| formula | symmetry | case | functional | result |
|---|---|---|---|---|
| KBa₂HfTaO₇ | P4/nmm | - | DFT-r2SCAN | calculated Eg 2.60 eV |
| Na2Si2O5 | P2/c | - | a learned potential, on slabs that it relaxed and DFT didn't | area-weighted surface energy of the Wulff shape (MLIP-relaxed slabs, no DFT relaxation) 0.47 J/m^2; Wulff area fraction of the main facet family from slabs relaxed with a machine-learning potential but not with DFT 42 %; equilibrium crystal shape (ECS) flatness (slabs relaxed by ML potential, not DFT) 1.07; elongation of the Wulff polyhedron based on surface slabs relaxed by a machine-learned force field instead of DFT 3.47; Wulff particle sphericity Ψ (surface slabs relaxed by a machine-learning force field, not DFT) 0.72 |
| Be2BPN4 | I-42m | - | DD-r2SCANH | calculated Eg 5.76 eV |
| Ni₄GaGe₃ (012) | P2₁/m | slab: large | DFT-r2SCAN | Ead of H using r²SCAN -0.18 eV; r2SCAN-calculated adsorption energy E_ads for CO -1.35 eV; E_ads(H) − E_ads(CO) (r²SCAN) 1.17 eV |